With r²SCAN+rVV10, we obtain for rhombohedral Pd3Te8 (R-3) an incompressibility of 71 GPa.